First-principles data

(-111)-oriented monoclinic ZrO<sub>2</sub> after surface hydroxylation (4.5 × 10¹⁴ OH/cm² in bridging sites), O atom (bonded to Mo; accepting an H bond from O) of intact adsorbed MoOCl4, surface coverage 0.75 nm⁻² by r²SCAN on r²SCAN+rVV10 geometries (remark: a bond of the surface opens) -> net Bader charge of the oxygen atom in the ground state -0.76 e, Bader charge on O in the core-hole state, including the charge of the hole -0.55 e, Bader electrons gained by the adsorbate upon core-hole creation (overestimates the charge transfer) 0.34
Ti<sub>24</sub>W<sub>36</sub>N<sub>40</sub> as a non-crystalline solid, static configuration from a melt quench by r²SCAN + Kubo-Greenwood on PBEsol geometries (remark: this method missed its lab check on glasses; its elements have begun to separate, so it may depend on the cell's size; a learned potential made the glass) -> ρ<sub>0</sub> 241 μΩ·cm
GaP (F-43m) with Cd on 3.12% of the Ga sites (7.7×10²⁰ cm⁻³), periodic array of neutral dopants, at the undoped r2SCAN lattice, no spin-orbit coupling by HSE06 on r²SCAN geometries (remark: not checked against measurements) -> L-valley offset from the conduction band edge in the undoped material 0.240 eV, doping-induced change in the conduction valley offset E<sub>L</sub> − E<sub>c</sub> -0.015 eV, conduction valley offset ΔE<sub>Γ</sub> from the band edge (undoped host) 0.508 eV, change with doping in the energy of the zone-centre valley relative to the conduction band edge 0.004 eV
ordered Mg<sub>0.5</sub>Zn<sub>0.5</sub>Se (P-4m2), substitutional tungsten on the magnesium site, alloy with an ordered atomic arrangement by r²SCAN+rVV10 (remark: the spin is unsure; this charge state isn't settled) -> W site-projected magnetic moment inside the PAW augmentation sphere, defect charge +3 0.84 μB, W site-projected magnetic moment inside the PAW augmentation sphere, defect charge +2 1.60 μB
nitrogen vacancy (V_N) in the vicinity of the SiO<sub>2</sub>/GaN(1-100) interface, 1.8 Å into the GaN from interface 2, at a site bonded to 4 Ga, Fermi level at the VBM of GaN, against N2 molecules by HSE06 (remark: one site in one model; the defect moves or rebonds away from this site; a charge may be bound only by the small cell; not checked against measurements) -> E<sub>form</sub>(q = +3) -2.93 eV
diamond cubic silicon, oxygen-zinc pair (O<sub>i</sub>–Zn<sub>Si</sub>), total magnetic moment 1 μB for q = -1 and 0 μB for q = -2 by HSE06 + one-dimensional multiphonon theory (remark: the pair isn't bound at some charges; one vibration describes it poorly; such values missed their lab check badly, and real capture can be far faster) -> electron-capture cross section of the -1 charge state at 300 K, direct multiphonon process 1.1e-16 cm², electron-capture cross section of the -1 charge state at 150 K, direct multiphonon process 8.1e-18 cm², electron-capture cross section of the -1 charge state at 450 K, direct multiphonon process 2.7e-16 cm², C<sub>n</sub> (300 K, direct multiphonon capture, defect charge q = -1 before capture) 2.3e-09 cm³/s, E<sub>σ</sub> for electron capture near 300 K, initial charge state q = -1 0.07 eV
wurtzite ZnO (P63mc), Au on Zn's site, net spin 0 μB at charge +1 and 1 μB at charge 0 by r²SCAN (remark: one vibration describes it poorly; such barriers missed their lab check, and real ones can be far lower) -> classical electron trapping barrier from configuration-coordinate potential energy curves, defect charge +1 before capture 0.11 eV
beta-gallium oxide, substitutional lead on the gallium site, octahedral Ga site, +1 charge state, free-carrier scattering neglected, defect concentration 1×10²⁰ cm⁻³ by PBEsol (partly with r²SCAN force constants) + T-matrix and Boltzmann transport (remark: the same calculation in r2SCAN missed its lab check on dopants that give free carriers; the longest shear waves are probably too slow) -> mean rate of pure mass-difference scattering of phonons by defects at 1 THz 0.45 ns⁻¹
Al3Zr (I4/mmm), free-standing 0.48 nm diameter [110] nanowire, D023 structure, 6 atoms per repeat, as Al4Zr2, 300 K, current along the wire by r²SCAN (remark: not checked against measurements; magnetic here, unlike the bulk, perhaps spuriously; a lower magnetic state may have been missed) -> ballistic Landauer conductance at μ − E<sub>F</sub> = -0.2 eV 1.44 G₀, ballistic Landauer conductance at μ − E<sub>F</sub> = -0.1 eV 1.02 G₀, ballistic Landauer conductance at μ − E<sub>F</sub> = +0.1 eV 1.40 G₀, ballistic Landauer conductance at μ − E<sub>F</sub> = +0.2 eV 1.77 G₀
OH⁻ attack on a Hf(OH)<sub>3</sub>-OHf(OH)<sub>3</sub> cluster representing HfO<sub>2</sub> with Hf–O bond rupture in aqueous medium, with 6 extra water molecules treated explicitly, 1 mol L⁻¹ etchant, via hydrolysis by LC-ωPBE-D3(BJ)/SMD//B3LYP-D4 (remark: this method missed its lab check; includes the metal's uptake of water; the metal may hold too few waters; forms with a further bridge, which can be much lower, were left out) -> reactant-complex free energy at 25 °C, referenced to the free reactants -157.7 kJ/mol, ΔG(separated reactants → TS) at 25 °C for Hf–O rupture -104.4 kJ/mol, relative free energy of the product complex (PC) at 25 °C, with the sum of the isolated reactants set to zero -137.6 kJ/mol
clean Nb(110) single-crystal surface, ordered monolayer of the carboxylic acid C9H18O2 (R-COOH → RCOO* + ½ H2, R = octyl), 3.72 molecules/nm², 2 per cell by rev-vdW-DF2 (remark: not checked against measurements) -> surface work function prior to functionalisation 4.68 eV
Si<sub>0.25</sub>Ge<sub>0.75</sub>(001)-(2×1):H, with the reaction site excluded from the H coverage, reaction Cl* + H* → HCl(g) (recombinative desorption) at neighbouring atoms of two dimers in one row (Si-Cl and Si-H), A = 2.51 nm² per surface cell by RPBE//r²SCAN+rVV10 (remark: r2SCAN+rVV10 missed its lab check on barriers; a lower path may exist; one random arrangement of the alloy) -> activation energy 2.72 eV, reverse barrier from the adsorbed products -0.03 eV, overall energy barrier including desorption (largest rise from any state to a later one) 2.77 eV
the reaction Mo(N(CH3)2)4* → Mo(CH3NCH2)(N(CH3)2)3* + H* on Si-terminated tetragonal MoSi2(112) precovered with 4.8 I per nm², 1.65 nm² cell by r²SCAN+rVV10//rev-vdW-DF2 (remark: the same calculation in rev-vdW-DF2 missed its lab check on clean surfaces' barriers; the layer rearranges into a higher form than its reference, and a lower one may exist; any barrier to entering the layer is left out) -> apparent activation barrier, referenced to the gas-phase reactant -0.50 eV
amorphous In-Ga-Zn oxide (In:Ga:Zn = 5:1:6), O atom (bonded to 1 In, 1 Ga and 2 Zn; 2.82 Å from the defect) at an O vacancy with one H 2.0 Å away (charge -1; as H on metal; the missing O was bonded to 1 In, 1 Ga and 1 Zn; the metals nearest to the vacant site are Zn at 1.6 Å, Ga at 1.7 Å, In at 2.3 Å, Zn at 3.4 Å and In at 3.4 Å) by LAK on r²SCAN geometries (remark: such values missed their lab check; a learned potential made the glass; it may ionize in a larger cell; metals trap two of the electrons, and in HSE06 such forms are almost never as stable as charge +1) -> NQCC C_Q for ¹⁷O 2.18 MHz
C (Fd-3m), Be on C's site next to Mg on C's site, charge -1, spin 1/2, about Cs symmetry, nucleus: C with 3 C at 1.49 to 1.51 Å and 1 Mg at 1.94 Å, 2.83 Å from the atom with the most spin, mean of 2 alike by HSE06 -> carbon-13 contact hyperfine coupling 31.3 MHz, ¹³C anisotropic hyperfine parameter b (A∥ = a + 2b) 12.0 MHz, integrated spin magnetization in the atom's Voronoi volume 0.100 electrons, integrated s spin density inside the atomic PAW sphere 0.006 electrons, p-orbital spin population in the atom's PAW sphere 0.063 electrons
clean Ge(001)-(2×1) apart from the reaction site, reaction F* + H* → HF(g) (recombinative desorption) at neighbouring atoms of two dimers in one row (Ge-F and Sn-H), A = 2.56 nm² per surface cell by transition-state theory on rev-vdW-DF2//r²SCAN+rVV10 (remark: r2SCAN+rVV10 missed its lab check on barriers) -> log10 of the rate coefficient for crossing the barrier, in s⁻¹, at 300 °C 3.4, log10 of the rate coefficient for crossing the barrier, in s⁻¹, at 400 °C 4.8, log10 of the rate coefficient for crossing the barrier, in s⁻¹, at 500 °C 5.8
subsurface interstitial B under the Mo(100) surface, 1.3 B atoms/nm², most stable site 2.15 to 4.3 Å deep by rev-vdW-DF2 -> signed vertical distance of B above the clean slab's top atoms -4.46 angstrom, B–Mo NN distance 2.00 angstrom, B Bader charge -0.94 e
amorphous 2:1:1 indium-gallium-zinc oxide, O atom (neighbours Ga at 1.94 Å (which has 5 O), Zn at 2.04 Å (4 O), Zn at 2.13 Å (4 O), In at 2.16 Å (4 O); 2.65 Å from the defect) at an O vacancy (charge 0; the missing O was bonded to 3 In and 1 Zn; nearest metals In at 1.8 Å, In at 2.0 Å, Zn at 2.1 Å, In at 2.6 Å and Ga at 3.3 Å), 1 eV broadening applied, energy calibrant: measured ZnO peak by LAK with a full core hole on r²SCAN geometries (remark: not checked against measurements; a learned potential made the glass) -> O K-edge absorption cross section at the 1st of 4 peaks 0.99 Mb, cross section at the 2nd of 4 maxima in the O K-edge NEXAFS 0.72 Mb, oxygen K-edge X-ray absorption cross section at peak 3 of 4 0.44 Mb, O K-edge absorption cross section at the 4th of 4 peaks 0.58 Mb
hydroxylated rutile SnO2(110), with 4.7 terminal OH and 4.7 bridging OH per nm², ordered monolayer of the silanetriol C6H8O3Si (O-H* + R-Si(OH)3 → O-Si(OH)2R* + H2O, R = phenyl), 3.11 molecules per nm², 2 per cell by BEEF-vdW on rev-vdW-DF2 geometries (remark: this kind of calculation missed its lab check; sensitive to the slab's thickness; such changes were mostly too negative; the silanes aren't cross-linked; includes a rearrangement of the surface) -> coating-induced work function change Δφ from the vacuum level shift under flat-band conditions 0.33 eV
individual In atom on the (100) surface of W by r²SCAN+rVV10 (remark: the slab's magnetism may be an artefact) -> energy change on exchange with a surface atom 0.866 eV
clean GaAs(110), C atom (bonded to 3 F and C; C-F 1.34 to 1.35 Å, C-C 1.53 Å) of intact adsorbed hexafluoroacetylacetone (enol), surface coverage 0.74 nm⁻² by r²SCAN on r²SCAN+rVV10 geometries -> net Bader charge of the carbon atom in the ground state 1.85 e, Bader charge on C in the core-hole state, including the charge of the hole 0.87 e, Bader electrons gained by the adsorbate upon core-hole creation (overestimates the charge transfer) 0.21
bare Ir(111), band of the C-H stretch of CH3 bonded to N (the 3rd highest in wavenumber of 3 such; one mode per cell) at the reacting site before the step NMe2* + H* → HNMe2 (earlier: HNMe2 dissociates at a bond to H), 1.0 nm² cell by rev-vdW-DF2 (remark: such values missed their lab check in r2SCAN+rVV10) -> ν̃_harm 2763 cm-1
amorphous 1:2:1 indium-gallium-zinc oxide, Ga atom (with a share of the trapped electrons; neighbours O at 1.87, 1.94 and 1.99 Å; nearest metal Ga at 2.57 Å; 1.54 Å from the defect) at an O vacancy (charge 0; the missing O was bonded to 1 In and 2 Ga; nearest metals Ga at 1.4 Å, Ga at 1.5 Å, In at 3.3 Å, In at 3.4 Å and Ga at 3.5 Å) by LAK ΔSCF on r²SCAN geometries (remark: not checked against measurements; a learned potential made the glass; includes a lasting rearrangement of the glass) -> core-electron binding energy shift ΔCEBE of Ga 2p from the Ga mean in the defect-free film -0.34 eV
HfSiO<sub>4</sub> film on the Si(001) substrate, Hf atom (bonded to 5 O at 1.93 to 2.77 Å and 1 Si at 2.79 Å; 1.6 Å from the defect's centre; 1.7 Å into the amorphous HfSiO4 from the interface) at an O vacancy (charge 0; 0.4 Å into the amorphous HfSiO4 from the interface) in a stack by PBEsol ΔSCF on HSE06 geometries (remark: atoms' shifts narrowly missed their lab check; one small model of the interface; the frozen core made Hf's shifts 21% too large in test molecules) -> core-level shift (CLS) of Hf 4f from its mean binding energy inside the pristine (defect-free) amorphous HfSiO<sub>4</sub> -0.75 eV, initial-state component of the Hf 4f binding-energy shift, referenced to the average peak position inside the pristine a-HfSiO<sub>4</sub> -0.06 eV, Hf 4f final-state shift, referenced to the mean peak position in the interior of the pristine amorphous HfSiO<sub>4</sub> -0.69 eV
C diffusion along the Cu(111)/N-terminated WC-type TaN(0001) coincidence interface, domain-matched at 4:3 surface unit cells, 30° twist, TaN carrying strains of -0.6% and -0.6% by RPBE (remark: the same calculation in r2SCAN missed its lab check; an idealized interface) -> segregation energy from the energetically most favorable site in bulk copper (negative if exothermic) -0.31 eV
amorphous 1:3:6 indium-gallium-zinc oxide, O atom (bonded to 1 In, 1 Ga and 1 Zn; 3.21 Å from the defect) at an O vacancy holding one H (charge +1; as H on metal; the missing O was bonded to 1 Ga and 2 Zn; nearest metals Zn at 1.8 Å, Ga at 1.8 Å, Ga at 2.8 Å, Zn at 2.9 Å and Zn at 3.4 Å) by LAK on r²SCAN geometries (remark: such values missed their lab check; a learned potential made the glass) -> NQCC C_Q for ¹⁷O 4.55 MHz
titanium dioxide (TiO<sub>2</sub>) (P4<sub>2</sub>/mnm), cleavage along the (111) plane, rutile structure, corrugated cleavage with 0.24 Å interlock, O termination on both fracture faces by r²SCAN (remark: not checked against measurements; may depend on the slab's thickness; this cut was chosen for its relaxed work, and a flat one may break fewer bonds) -> unrelaxed work of separation (both surfaces combined) 6.25 J/m², rigid separation energy per cut bond 1.86 eV
the reaction Ni(CH2CHCH2)(Cp)* → Ni(Cp)* + CH2CHCH2* on Ni-terminated δ-Ni2Si(100) (axes b < a < c) precovered with 22.9 Ni per nm², 1.05 nm² cell by optB88-vdW//rev-vdW-DF2 (remark: the same calculation in rev-vdW-DF2 missed its lab check on clean surfaces' barriers; the barrier may be too high, as the path starts above the reactants' lowest state; the program warned about an electronic state; no saddle was found on the path; the clean surface's value is doubtful) -> highest energy along the proposed pathway minus the clean-surface value, both relative to the gas phase -0.64 eV
hafnium oxide (HfO<sub>2</sub>) (Pca2<sub>1</sub>), zirconium-titanium pair (Zr<sub>Hf</sub>–Ti<sub>Hf</sub>), charge +1, spin 1/2, about C1 symmetry, nucleus: Hf with 7 O at 2.03 to 2.26 Å, 2.26 Å from the atom with the most spin by r²SCAN on HSE06 geometries (remark: hardly checked against measurements for such a metal; a lower, rearranged state exists; the electron may be partly the host's own; the isotropic part lacks core polarization) -> A<sub>iso</sub>(¹⁷⁷Hf) -9.48 MHz, ¹⁷⁷Hf anisotropic hyperfine parameter b (A∥ = a + 2b) 0.32 MHz
rock-salt ZnO co-doped with 8.33 at.% Na and 8.33 at.% Y (cation basis), zero stress, one Zn<sub>40</sub>Na<sub>4</sub>Y<sub>4</sub>O<sub>48</sub> special quasirandom structure (SQS) by LDA (remark: not checked against measurements) -> unit-cell edge length a 4.289 angstrom
bare Co(0001), surface Co atom (bonded to 9 Co, and to C of the adsorbate; 0.1 Å above the adsorbate-free surface's top heavy atom; one of 3 alike) beside reacted AlHMe2 (split into CH3Al (on Co), H (on Co) and CH3 (on Co)), coverage 1.19 per nm² by PBEsol ΔSCF on r²SCAN+rVV10 geometries (remark: its lab check passed, but had no case like this; other products may be lower; about the mean of a spin-split line) -> Co 2p3/2 chemical shift referenced to the substrate's own Co 2p3/2 line -0.12 eV
CO adsorbed on Si-terminated IrSi(011) (b < a < c) precovered with 15.3 Si nm⁻², in-plane cell area 1.57 nm² by RPBE//rev-vdW-DF2 (remark: the same calculation in rev-vdW-DF2 missed its lab check on clean surfaces; the surface itself rearranges; the layer is metastable) -> adsorption energy, with more negative values meaning stronger binding -0.20 eV, coverage-induced change in adsorption energy from the clean surface (positive if weaker) 0.88 eV